First-principles data

| formula | space group | system | method | remark | result | experimental value |
|---|---|---|---|---|---|---|
| MoCo | Cmme, orthorhombic | (112) facet | DFT (r2SCAN) | - | work function Φ 4.6 eV | - |
| La₄Fe₆O₁₅ | Cm, monoclinic | - | DFT (r2SCAN) | - | energy lowering from the trial's own spin structure to the most stable one found, whether collinear or non-collinear 8.5 meV per magnetic atom; frozen-geometry noncollinear (NCL) energy gain 5.6 meV per magnetic atom; angle between the nearest non-collinear spins 119 deg; noncollinear stabilization energy relative to the most stable collinear configuration 8.5 meV per magnetic atom; energy gain of noncoplanar order over the lowest coplanar or collinear state 0.0 meV per magnetic atom; energy of the FM state above the lowest magnetic order (collinear or noncollinear) 216 meV per magnetic atom | - |
| NbVS₄ | Pbcm, orthorhombic | - | r2SCAN+rVV10 | - | E_form -1.1 eV atom⁻¹ | - |
| Cr₄TcMn₅H₁₀ | P4/mmm, tetragonal | - | DFT (r2SCAN) | - | bulk modulus B 154 GPa | - |
| PtIn₂Se₅ | C2/c, monoclinic | - | r2SCAN+rVV10 | - | V/N 25 Å³/atom | - |
| MnFeIr | Imm2, orthorhombic | - | DFT (r2SCAN) | - | V/N 14 Å³/atom | - |
| LiSr3OsO6 | C2 | - | DFT (r2SCAN) | - | density ρ 5.40 g cm⁻³; energy above the convex hull of competing phases 172 meV per atom; cohesive energy E_c 5.22 eV atom⁻¹ | - |
| AuScTe₃ | Cmcm, orthorhombic | - | r2SCAN+rVV10 | - | density ρ 6.71 g cm⁻³; energy above the convex hull of competing phases 79 meV per atom; cohesive energy E_c 3.79 eV atom⁻¹; electronic density of states at the Fermi level N(E_F) 0.09 per eV per atom | - |
| Cu₂SiO₃ | P1, triclinic | - | DFT (r2SCAN) | - | net spin moment 0.0 Bohr magnetons per atom | - |
| Cr₄MnAl₂ | I4/mmm, tetragonal | - | DFT (r2SCAN) | - | largest atom-resolved magnetic moment 3.39 Bohr magnetons; μ_0M_s 0.00 T; modulus of the electron spin polarization P(E_F) 0.00 % | - |
| InAlSe₂S | Cc, monoclinic | - | r2SCAN+rVV10 | - | V/N 25 Å³/atom | - |
| MgTa2Mn | P4/mmm | - | DFT (r2SCAN) | - | density ρ 10.40 g cm⁻³; energy above the convex hull of competing phases 274 meV per atom; cohesive energy E_c 5.01 eV atom⁻¹; electronic density of states at the Fermi level N(E_F) 0.60 per eV per atom | - |
| CaCuN | P42/mmc | (103) surface | DFT (r2SCAN) | may be polar | specific surface energy 1.4 J/m^2 | - |
| BaVC | P4/nmm, tetragonal | - | DFT (r2SCAN) | - | E_form -0.3 eV atom⁻¹ | - |
| Ge₂SiP₄ | Pnma, orthorhombic | - | r2SCAN+rVV10 | - | V/N 21 Å³/atom | - |
| KCo3Os4O12 | Im-3 | (100) surface | DFT (r2SCAN) | - | specific surface energy 1.3 J/m^2 | - |
| ScZrO₃ | R32, rhombohedral | - | DFT (r2SCAN) | - | E_form -3.5 eV atom⁻¹ | - |
| NiPt₇ | Fm-3m, cubic | - | DFT (r2SCAN) | - | calculated E_g 0.0 eV | - |
| HfWSi | Pnma, orthorhombic | (001) facet | DFT (r2SCAN) | - | work function Φ 4.3 eV | - |
| MnFe2Ni9 | P-3m1 | - | DFT (r2SCAN) | - | largest atom-resolved magnetic moment 3.55 Bohr magnetons; μ_0M_s 1.44 T; modulus of the electron spin polarization P(E_F) 37 %; energy by which FM order is favored over the best competing order 73 meV per magnetic atom | - |
| CoTe2 | Pa-3 | - | the RPA on formation and cohesion (on r2SCAN's orbitals) | - | atomisation energy per atom within the random phase approximation (RPA) 3.06 eV atom⁻¹ | CoTe2 (marcasite, Pnnm): cohesive energy = 3.1 eV per atom (atomization enthalpy at 298 K, emf cell) |
| Y₂(CN₂)₃ | R-3c, rhombohedral | - | DFT (r2SCAN) | - | bulk modulus B 80 GPa | - |
| PtWSe4 | P312 | - | rev-vdW-DF2 | - | density ρ 8.66 g cm⁻³ | - |
| Th₅IrGa₃P₃ | P3m1, trigonal | - | DFT (r2SCAN) | - | bulk modulus B 109 GPa | - |